Calculated properties

We ran ωB97X-D3(BJ) on the gas-phase transition state of Nb(CH₃O)₅ + SiH₃N(CH₃)₂ -> Nb(N(CH₃)₂)(CH₃O)₄ + SiH₃OCH₃ (ligand exchange) (singlet pathway, elementary step 2 of 2) and found that its r_Si–O (bond formed during the reaction) is 1.65 angstrom and its Si-O Mayer bond order (bond formed by the reaction) is 1.08.
We ran B3LYP-D4/C-PCM on the fourth transition state in the aqueous cleavage of the Si-O bond of Si(OSiH3)F2-OSiH3 (a cluster model of SiO2) by HF2⁻ (2 further explicit waters, etchant at 1 mol/L, associative path; at this point: Si-O breaks) and found that its Si–O(leaving group) distance is 2.908 angstrom and its imaginary frequency magnitude is 68 1/cm.
When Int-2 in the acidic hydrolytic breaking of the silicon–oxygen bond of SiF₃–OSi(OH)₃ (cluster model for SiO₂) with aqueous H₃O⁺ (6 further explicit waters, etchant at 1 mol/L, associative path; at this point: adduct) is calculated with B3LYP-D4/C-PCM, the Si–O(leaving group) distance is 1.855 angstrom.
We ran B3LYP-D4/C-PCM on the intermediate in the aqueous cleavage of the Si-O bond of SiF2-O in the ring SiF2O(SiH2O) (a cluster model of strained SiO2) by HF with H3O⁺ (3 further explicit waters, etchant at 1 mol/L, its parts already together, associative path; at this point: adduct) and found that its Si–O(leaving group) distance is 1.933 angstrom.
When the fifth transition state in the aqueous cleavage of the Si-O bond of Si(OH)3-OGa(OH)2(H2O) (a cluster model of a silicate of Ga) by HF with H3O⁺ (3 further explicit waters, etchant at 1 mol/L, its parts already together, associative path; at this point: Si-O breaks) is calculated with B3LYP-D4/C-PCM, the Si–O(leaving group) distance is 2.743 angstrom and the imaginary frequency magnitude is 59 1/cm.
When the third transition state in the aqueous cleavage of the Si-O bond of SiF-O at a corner of the prism Si6O9, on the edge between its two triangles, whose other corners bear H (a cluster model of SiO2) by F⁻ (3 further explicit waters, etchant at 1 mol/L, associative path; at this point: Si-O breaks and 3 H transfers) is calculated with B3LYP-D4/C-PCM, the Si–O(leaving group) distance is 1.932 angstrom and the imaginary frequency magnitude is 381 1/cm.
When the gas-phase formation of SiBr₃OOH and HBr from SiBr₄ and H₂O₂ by protonolysis is calculated with ωB97X-D3(BJ), the Si-O distance (new bond, first product) is 1.66 angstrom, the Mayer bond order of the new Si-O bond in the first product is 1.27, the Hirshfeld stockholder charge on the first product's silicon atom is 0.32 e, the newly formed H–Br bond distance in product 2 is 1.42 angstrom and the Mayer bond order of the new H-Br bond in the second product is 0.99.
When the second transition state (TS2) on the pathway in which H₂PO₄⁻ attacks Si(OSiH₃)(OH)₂-OH (a cluster representing SiO₂) in water and breaks its Si–O bond (3 further explicit waters, etchant at 1 mol/L, associative path; at this point: H transfer) is calculated with B3LYP-D4/C-PCM, the Si–O(leaving group) distance is 1.843 angstrom and the imaginary frequency magnitude is 722 1/cm.
We ran B3LYP-D4/C-PCM on the first transition state in the aqueous cleavage of the Si-O bond of Si(OH)3-OH by acid hydrolysis with H3O⁺ (2 further explicit waters, etchant at 1 mol/L, associative path; at this point: Si-O forms) and found that its Si–O(leaving group) distance is 1.741 angstrom, its imaginary frequency magnitude is 122 1/cm, its Si-O distance (forming bond) is 2.237 angstrom and its attack angle relative to the bond to the leaving group is 178 deg.
When the second transition state in the aqueous cleavage of the Si-O bond of Si(OH)2-O in the ring Si(OH)2O(SiH2O)4 (a cluster model of SiO2) by F⁻ with NH4⁺ (3 further explicit waters, etchant at 1 mol/L, its parts already together, associative path; at this point: Si-O breaks) is calculated with B3LYP-D4/C-PCM, the Si–O(leaving group) distance is 2.349 angstrom and the imaginary frequency magnitude is 184 1/cm.
We ran B3LYP-D4/C-PCM on the second transition state in the aqueous cleavage of the Si-O bond of Si(OH)2F-OSiH3 (a cluster model of SiO2) by HF (4 further explicit waters, etchant at 1 mol/L, associative path; at this point: H transfer) and found that its Si–O(leaving group) distance is 1.841 angstrom and its imaginary frequency magnitude is 505 1/cm.
We ran B3LYP-D4/C-PCM on the second intermediate in the aqueous cleavage of the Si-O bond of Si(CH2OH)(OH)2-OSiH3 (a cluster model of a low-k film or a silane's monolayer) by HF with H3O⁺ (3 further explicit waters, etchant at 1 mol/L, its parts already together, associative path; at this point: adduct) and found that its Si–O(leaving group) distance is 2.018 angstrom, its internuclear separation R(Si–F) of the new bond is 1.685 angstrom and its angle between the newly formed bond and the leaving-group bond is 178 deg.
We ran B3LYP-D4/C-PCM on the third intermediate of the wet etch of SiO₂ by aqueous HF₂⁻, for cleavage of the Si-O bond of the cluster SiF₃-OSi(OH)₃ (6 further explicit waters, etchant at 1 mol/L, associative path; at this point: adduct) and found that its Si–O(leaving group) distance is 1.917 angstrom.
We ran B3LYP-D4/C-PCM on the second transition state in the aqueous cleavage of the Si-O bond of Si(CH3)(OH)2-OSiH3 (a cluster model of a low-k organosilicate) by acid hydrolysis with H3O⁺ (4 further explicit waters, etchant at 1 mol/L, associative path; at this point: Si-O breaks and H transfer) and found that its Si–O(leaving group) distance is 2.079 angstrom and its imaginary frequency magnitude is 524 1/cm.
When the third transition state in the aqueous cleavage of the Si-O bond of SiF3-OZr(OH)3 (a cluster model of a silicate of Zr) by water (helped by H3PO4) (3 further explicit waters, etchant at 1 mol/L, associative path; at this point: Si-O breaks) is calculated with B3LYP-D4/C-PCM, the Si–O(leaving group) distance is 2.671 angstrom and the imaginary frequency magnitude is 67 1/cm.
We ran B3LYP-D4/C-PCM on the first transition state in the aqueous cleavage of the Si-O bond of SiH(CH3)2-OSiH3 (a cluster model of a silylated oxide or low-k film) by OH⁻ (3 further explicit waters, etchant at 1 mol/L, associative path; at this point: Si-O forms) and found that its Si–O(leaving group) distance is 1.715 angstrom, its imaginary frequency magnitude is 85 1/cm, its Si-O distance (forming bond) is 2.611 angstrom and its attack angle relative to the bond to the leaving group is 171 deg.
We ran B3LYP-D4/C-PCM on the third transition state in the aqueous cleavage of the Si-O bond of SiF3-OSn(OH)3 (a cluster model of a silicate of Sn) by OH⁻ (3 further explicit waters, etchant at 1 mol/L, associative path; at this point: Si-O forms) and found that its Si–O(leaving group) distance is 1.762 angstrom, its imaginary frequency magnitude is 64 1/cm, its Si-O distance (forming bond) is 3.101 angstrom and its attack angle relative to the bond to the leaving group is 79 deg.
When the ligand redistribution SiH₃OCH₃(g) + AlH₃(g) → SiH₄(g) + AlH₂(CH₃O)(g) is calculated with ωB97X-D3(BJ), the length of the first reactant's silicon–oxygen bond undergoing reaction is 1.65 angstrom, the Mayer bond order of the reacting Si-O bond in the first reactant is 1.13, the q(Si) (Hirshfeld, reactant 1) is 0.38 e, the d(Al–H) of the reacting bond in the second reactant is 1.59 angstrom, the Al–H Mayer bond order in the second reactant (reacting bond) is 0.95 and the Al Hirshfeld charge (reactant 2) is 0.49 e.
When the third transition state in the aqueous cleavage of the Si-O bond of Si(OH)3-OGe(OH)3 (a cluster model of SiGe's oxide) by HF with HCl (3 further explicit waters, etchant at 1 mol/L, its parts already together, associative path; at this point: Si-O breaks) is calculated with B3LYP-D4/C-PCM, the Si–O(leaving group) distance is 2.271 angstrom and the imaginary frequency magnitude is 141 1/cm.
We ran B3LYP-D4/C-PCM on the first transition state in the aqueous cleavage of the Si-O bond of Si(OH)3-OC(O)CH3 (a cluster model of deposited SiO2) by HF (3 further explicit waters, etchant at 1 mol/L, associative path; at this point: Si-F forms and 2 H transfers) and found that its Si–O(leaving group) distance is 1.709 angstrom, its imaginary frequency magnitude is 187 1/cm, its Si-F distance (forming bond) is 2.280 angstrom and its attack angle relative to the bond to the leaving group is 176 deg.
We ran B3LYP-D4/C-PCM on the second transition state (TS2) on the pathway in which HF₂⁻ attacks Si(OH)₂F-OSiH₃ (a cluster representing SiO₂) in water and breaks its Si–O bond (1 further explicit water, etchant at 1 mol/L, associative path; at this point: Si-O breaks and H transfer) and found that its Si–O(leaving group) distance is 2.112 angstrom and its imaginary frequency magnitude is 120 1/cm.
When the first transition state in the aqueous cleavage of the Si-O bond of SiF3-OHf(OH)3 (a cluster model of a silicate of Hf) by OH⁻ (3 further explicit waters, etchant at 1 mol/L, associative path; at this point: Si-O forms and H transfer) is calculated with B3LYP-D4/C-PCM, the Si–O(leaving group) distance is 1.580 angstrom, the imaginary frequency magnitude is 173 1/cm, the Si-O distance (forming bond) is 2.206 angstrom and the attack angle relative to the bond to the leaving group is 86 deg.
We ran B3LYP-D4/C-PCM on the third intermediate in the aqueous cleavage of the Si-O bond of SiF-O at a corner of the prism Si6O9, on the edge between its two triangles, whose other corners bear H (a cluster model of SiO2) by HF (3 further explicit waters, etchant at 1 mol/L, associative path; at this point: adduct) and found that its Si–O(leaving group) distance is 2.015 angstrom.
We ran B3LYP-D4/C-PCM on the Si(OSiH₃)F₂-OSiH₃ cluster model of SiO₂ at the fourth transition state of its aqueous Si-O bond cleavage by F⁻ (4 further explicit waters, etchant at 1 mol/L, associative path; at this point: Si-O breaks) and found that its Si–O(leaving group) distance is 2.486 angstrom and its imaginary frequency magnitude is 48 1/cm.